Simulation summary

With EAM (force field), we obtain for intermetallic FeCo₄Pd₄Pt (space group Pmm2) a V/N of 13 Å³ per atom. Calculations on Ca(In)× in intermetallic Ca₂InBi₅ (space group I4/mmm) (32-atom host supercell) with GAM yield a DOS near EF (about ±0.4 eV) of 0.536 states/eV per atom. Calculations on Y2Fe2In (space group P2/m) with HSEsol yield a computed electronic band gap of 0.0 eV. With HSE06, we obtain for the (010) surface of Al₂In₃N₂P₃ (space group Imm2) (7.7 Å thick layer) a computed electronic band gap of 1.1 eV. With r2SCAN, we obtain for Fe₄GaIr₂Ru₂Ti₄Zn₃ (space group Fmm2) (remark: doubtful: it includes the strain energy of another functional's geometry) a ΔHf of -0.3 eV per atom. Calculations on the barium strontium rhodium hydride Ba₃SrRh₂H₁₀ (space group Pmm2) with r2SCAN (remark: doubtful) yield an average electron effective mass of 0.71 m_e. Calculations on the (101̄0) surface of NiAs-type NbS (space group P6₃/mmc) (16.9 Å thick layer) with PBEsol yield an E_surf of 1.1 J m⁻². Calculations on a sheet of Mo2SeS3 (space group Pm) (1 layer) with mTASK (remark: doubtful) yield an electron affinity (EA) of 4.0 eV.